Calculated properties

BEEF-vdW predicts that the (100) facet of lanthanum palladium telluride (LaPd6Te2) (I4mm, No. 107) (4.1 Å thick) has a density of electronic states g(E) within roughly 0.2 eV on either side of the Fermi level of 0.632 states/eV per atom.
HSE06 gives the (100) facet of Mg-Pt compound Mg3Pt7 (C2/m, No. 12) (6.9 Å thick) a density of electronic states g(E) within roughly 0.2 eV on either side of the Fermi level of 0.537 states/eV per atom.
r2SCAN gives the (11-20) facet of Co-Pt-Ni compound CoPt2Ni4 (R3m, No. 160) (3.9 Å thick) a density of electronic states g(E) within roughly 0.2 eV on either side of the Fermi level of 0.945 states/eV per atom, a spin polarization near the Fermi level of -56.45 % and a maximum local spin moment of 2.189 Bohr magnetons.
HSE06 predicts that the (100) facet of zirconium niobium nitride (ZrNbN) (P4/nmm, No. 129) (4.9 Å thick) (remark: doubtful) has a density of electronic states g(E) within roughly 0.2 eV on either side of the Fermi level of 0.442 states/eV per atom.
HSE06 gives the (101) facet of Hf-Ta-Nb compound HfTa4Nb5 (P4/mmm, No. 123) (6.4 Å thick) a density of electronic states g(E) within roughly 0.2 eV on either side of the Fermi level of 0.919 states/eV per atom.
HSE06 predicts that the (101) facet of Ti-W-Co compound Ti3WCo2 (P4/mmm, No. 123) (11.5 Å thick) has a density of electronic states g(E) within roughly 0.2 eV on either side of the Fermi level of 0.542 states/eV per atom.
PBEsol+D3(BJ) gives the (11-20) facet of Ba-Zn-Al compound BaZnAl2 (R-3m, No. 166) (8.6 Å thick) a density of electronic states g(E) within roughly 0.2 eV on either side of the Fermi level of 0.671 states/eV per atom.
TM gives the (001) facet of barium iridium oxide (Ba2IrO4) (I4/mmm, No. 139) (19.8 Å thick) a density of electronic states g(E) within roughly 0.2 eV on either side of the Fermi level of 0.546 states/eV per atom.
LDA predicts that the (110) facet of Zn-Al compound ZnAl (P4/mmm, No. 123) (11.9 Å thick) has a density of electronic states g(E) within roughly 0.2 eV on either side of the Fermi level of 0.380 states/eV per atom.
r2SCAN+D3(BJ) gives the (100) surface of Y2CuSe (Cmcm) (3.9 Å film) a density of electronic states g(E) within roughly 0.2 eV on either side of the Fermi level of 1.023 states/eV per atom.
PBEsol predicts that the (010) facet of zirconium aluminum silicide (Zr2AlSi2) (C2/c, No. 15) (7.8 Å thick) has a density of electronic states g(E) within roughly 0.2 eV on either side of the Fermi level of 0.526 states/eV per atom.
optB86b-vdW predicts that the (001) surface of Sc3SeS2 (Immm) (5.6 Å film) has a density of electronic states g(E) within roughly 0.2 eV on either side of the Fermi level of 0.925 states/eV per atom.
r2SCAN+rVV10 gives a sheet of NbMoSe2Te2 (Cm) (2 layers) a density of electronic states g(E) within roughly 0.2 eV on either side of the Fermi level of 0.627 states/eV per atom.
r2SCAN+rVV10 predicts that the (11-20) facet of Ba-Ni-Zn compound Ba2NiZn (R3m, No. 160) (8.7 Å thick) has a density of electronic states g(E) within roughly 0.2 eV on either side of the Fermi level of 0.748 states/eV per atom.
r2SCAN+SOC predicts that the (10-10) facet of Ta-Au compound TaAu5 (P-62m, No. 189) (17.1 Å thick) has a density of electronic states g(E) within roughly 0.2 eV on either side of the Fermi level of 0.490 states/eV per atom.
PBEsol gives the (100) facet of manganese boride (Mn3B4) (Immm, No. 71) (5.8 Å thick) a density of electronic states g(E) within roughly 0.2 eV on either side of the Fermi level of 0.593 states/eV per atom, a spin polarization near the Fermi level of 6.82 % and a maximum local spin moment of 2.972 Bohr magnetons.
AM05 predicts that the (110) surface of Ti6C3O2 (C2/m) (8.7 Å film) has a density of electronic states g(E) within roughly 0.2 eV on either side of the Fermi level of 0.562 states/eV per atom.
r2SCAN predicts that the (11-20) surface of GePbC (P-3m1) (5.8 Å film) (remark: doubtful) has a density of electronic states g(E) within roughly 0.2 eV on either side of the Fermi level of 0.340 states/eV per atom.
r2SCAN predicts that the (001) surface of Zr2BN (Cmcm) (4.8 Å film) has a density of electronic states g(E) within roughly 0.2 eV on either side of the Fermi level of 0.545 states/eV per atom.
HSEsol gives Ca2RhGeSn (C2/m) a density of electronic states g(E) within roughly 0.2 eV on either side of the Fermi level of 0.311 states/eV per atom.
r2SCAN predicts that a (11-20) film of Ge4C (about 7 Å thick ({110} on the underlying cubic axes)) has a density of electronic states g(E) within roughly 0.2 eV on either side of the Fermi level of 0.319 states/eV per atom.
HSE12s gives the (11-20) facet of Ni-Cu compound NiCu5 (P-3m1, No. 164) (7.5 Å thick) a density of electronic states g(E) within roughly 0.2 eV on either side of the Fermi level of 0.304 states/eV per atom, a spin polarization near the Fermi level of -1.30 % and a maximum local spin moment of 1.032 Bohr magnetons.
HSE12s gives the (110) facet of Mg-Sc-Fe compound MgSc3Fe2 (P4/mmm, No. 123) (11.0 Å thick) a density of electronic states g(E) within roughly 0.2 eV on either side of the Fermi level of 0.372 states/eV per atom, a spin polarization near the Fermi level of 44.14 % and a maximum local spin moment of 3.370 Bohr magnetons.
r2SCAN gives the (001) surface of Pd4Au (Immm) (13.9 Å film) a density of electronic states g(E) within roughly 0.2 eV on either side of the Fermi level of 1.793 states/eV per atom.
HSE06 gives a (100) slab of Sr-Pd-In-Sn compound SrPd2InSn (roughly 9 angstroms thick, using the ordered phase's crystallographic axes, outermost tin atoms replaced by lead) a density of electronic states g(E) within roughly 0.2 eV on either side of the Fermi level of 0.485 states/eV per atom.
LDA gives a 2D sheet of GeSbTe3 (P2_1/m, No. 11) (2 ML) (remark: doubtful) a density of electronic states g(E) within roughly 0.2 eV on either side of the Fermi level of 0.551 states/eV per atom.
r2SCAN+SOC gives iridium telluride (IrTe5) (C2/m, No. 12) a density of electronic states g(E) within roughly 0.2 eV on either side of the Fermi level of 0.458 states/eV per atom.
HSE06 gives Mn2CoSb (F-43m) (remark: doubtful) a density of electronic states g(E) within roughly 0.2 eV on either side of the Fermi level of 0.132 states/eV per atom, a spin polarization near the Fermi level of 92.91 % and a maximum local spin moment of 3.777 Bohr magnetons.
PBEsol gives the (001) facet of Sr-Mg-Ag compound SrMg2Ag (Cmcm, No. 63) (8.4 Å thick) a density of electronic states g(E) within roughly 0.2 eV on either side of the Fermi level of 0.554 states/eV per atom.
r2SCAN predicts that the (110) facet of lanthanum copper tin antimonide (LaCu2SnSb) (P4/nmm, No. 129) (6.6 Å thick) has a density of electronic states g(E) within roughly 0.2 eV on either side of the Fermi level of 0.342 states/eV per atom.
PBEsol predicts that the (010) surface of Co2Ge3 (C2/c) (4.9 Å film) has a density of electronic states g(E) within roughly 0.2 eV on either side of the Fermi level of 0.550 states/eV per atom.
PBEsol gives the (11-20) facet of titanium vanadium molybdenum nitride (TiVMo2N4) (P-6m2, No. 187) (7.0 Å thick) a density of electronic states g(E) within roughly 0.2 eV on either side of the Fermi level of 0.589 states/eV per atom.